DFT results

| crystal | case | method | remark | Fermi level above the amorphous InGaZnO4 VBM at which charge states +1 and -1 have equal formation energy [eV] |
|---|---|---|---|---|
| interstitial H near the interface of amorphous Al2O3 on amorphous InGaZnO4 | 1.7 Å into the amorphous InGaZnO4 from interface 2, bonded to 1 O at charge +1, bonded to 1 In at charge -1 | TASK | one site in one model; one charge is only metastable; the glass itself may hold the carrier; the same calculation in HSE06 missed its lab check | 2.49 |